DFT results

r²SCAN+rVV10 gives Hg3Te2I2 [I213] a crystallographic density D_x of 7.40 g cm⁻³, a signed distance to the hull of all other phases (positive above) of -46 meV/atom and an atomisation energy per atom of 1.73 eV atom⁻¹. In the lab, Hg3Te2I2 (monoclinic, C2/c) shows a density of 7.508 g/cm³ (calculated from X-ray cell).
DFT (r2SCAN) predicts that Dion–Jacobson layered perovskite CsBa2Ta3O10 has a crystallographic density D_x of 7.38 g cm⁻³, a signed distance to the hull of all other phases (positive above) of -4 meV/atom and an atomisation energy per atom of 6.74 eV atom⁻¹.
DFT (r2SCAN) gives C2 Sc1 Ta1 [P4/mmm] a crystallographic density D_x of 9.00 g cm⁻³, a signed distance to the hull of all other phases (positive above) of 62 meV/atom, an atomisation energy per atom of 7.57 eV atom⁻¹ and a DOS at the Fermi level of 0.16 per eV per atom.
r²SCAN+rVV10 gives Cl1 O4 Ta1 [P2_1] a crystallographic density D_x of 5.42 g cm⁻³, a signed distance to the hull of all other phases (positive above) of 227 meV/atom and an atomisation energy per atom of 5.16 eV atom⁻¹.
r²SCAN+rVV10 predicts that As1 Mg1 [F-43m] has a crystallographic density D_x of 3.03 g cm⁻³, a signed distance to the hull of all other phases (positive above) of 580 meV/atom, an atomisation energy per atom of 2.52 eV atom⁻¹ and a DOS at the Fermi level of 1.12 per eV per atom.
DFT (r2SCAN) gives Bi1 In1 Li2 S4 [P2/m] a crystallographic density D_x of 4.79 g cm⁻³, a signed distance to the hull of all other phases (positive above) of 37 meV/atom and an atomisation energy per atom of 3.41 eV atom⁻¹.
DFT (r2SCAN) gives O4 Pa1 Sb1 [I4_1/amd] a crystallographic density D_x of 8.74 g cm⁻³ and an atomisation energy per atom of 6.09 eV atom⁻¹.
DFT (r2SCAN) gives Zr3Cu4Zn [P4/mmm] (no spin) a crystallographic density D_x of 7.68 g cm⁻³, an atomisation energy per atom of 4.37 eV atom⁻¹ and a DOS at the Fermi level of 1.015 per eV per atom.
r²SCAN+rVV10 predicts that Ag1 As1 S2 [Cc] has a crystallographic density D_x of 4.94 g cm⁻³, a signed distance to the hull of all other phases (positive above) of 18 meV/atom and an atomisation energy per atom of 3.26 eV atom⁻¹. In the lab, Ag1 As1 S2 (smithite, C2/c) shows a density of 4.88 g/cm³ (directly measured on mineral).
DFT (r2SCAN) predicts that A15 Mo3Si [Pm-3n] has a crystallographic density D_x of 9.00 g cm⁻³, a signed distance to the hull of all other phases (positive above) of -63 meV/atom, an atomisation energy per atom of 5.72 eV atom⁻¹ and a DOS at the Fermi level of 0.44 per eV per atom. Experimentally, it has a density of 8.97 g/cm³ (cubic, theoretical density).
DFT (r2SCAN) gives Be7SiN6 [Pc] a crystallographic density D_x of 2.88 g cm⁻³, a signed distance to the hull of all other phases (positive above) of 44 meV/atom and an atomisation energy per atom of 5.51 eV atom⁻¹.
r²SCAN+rVV10 predicts that As2 Sn2 Sr1 [P-3m1] has a crystallographic density D_x of 5.41 g cm⁻³, a signed distance to the hull of all other phases (positive above) of 48 meV/atom and an atomisation energy per atom of 3.61 eV atom⁻¹.